Calculated properties

bare monoclinic-phase HfO2 (001) substrate, surface O atom (bonded to 2 Hf, and to Si of the adsorbate; 0.1 Å above the adsorbate-free surface's top heavy atom) beside reacted SiHMe3 (split into C3H9Si (on Hf and O) and H (on Hf)), adsorbate coverage of 0.95 per nm²
functional: r2SCAN on r2SCAN+rVV10 geometries
remark: the surface is metastable, as it has a lower form; other products may be lower
Bader atomic charge q(O) in the electronic ground state: -1.50 e
net Bader charge of the core-ionized oxygen atom, core-hole charge included: -0.88 e

thermal ALD of Rh on Rh(111) from [RhCl(PF3)2]2, then HCHO, doses: 10 Pa for 2 s then 100 Pa for 10 s, with 5 s purges
functional: a mean-field microkinetic model on optB88-vdW//rev-vdW-DF2 (worse than guessing on published processes)
remark: this model missed its lab check; the window has gaps
ALD window lower temperature limit, 50–400 °C scan: 100 °C
ALD window upper limit (scan range 50–400 °C): 275 °C

alpha-GaN, Ca–Mn complex (Ca_Ga–Mn_Ga), M_tot = 2 μ_B at q = +1, M_tot = 3 μ_B at q = 0
functional: HISS + one-dimensional multiphonon theory with HSE06 coupling
remark: such values missed their lab check badly, and real capture can be far faster
σ_p (direct multiphonon, 300 K, q = 0): 1.8e-14 cm²

alpha-quartz SiO2 [#154], F–vacancy complex (F_O–Va_O), total magnetic moment 0 μB for q = +3 and 1 μB for q = +2, metastable configuration at q = +2
functional: DD-r2SCAN
remark: one charge is never the lowest (negative U); the pair isn't bound at some charges; an unsure charge correction; one vibration describes it poorly; such values missed their lab check
Huang–Rhys S of the final charge state +3 after a vertical transition at the geometry of charge state +2: 64
ħΩ (charge +3, +3/+2 configuration coordinate): 34 meV
ħΩ (charge +2, +3/+2 configuration coordinate): 20 meV
full width at half maximum of the emission band at 0 K for hole capture at charge +2: 0.51 eV